Simulation summary

| Crystal | System | Method | Remark | Bader charge of the Al atom [e] | Total Bader charge of the ligands [e] | Outward displacement of the Al atom [Å] | Length of the Al atom's shortest bond to the surface [Å] | Number of the Al atom's remaining bonds to the surface |
|---|---|---|---|---|---|---|---|---|
| adsorbate-free α-Al2O3(0001) | top Al atom (originally bonded to 3 O) carrying 3 hfac (the surface has 3 H on its O atoms), periodic surface cell, 1.37 nm² in area | r2SCAN+rVV10 | a state may be metastable; crowded by its periodic images | 2.62 | -2.79 | 1.17 | 1.87 | 3 |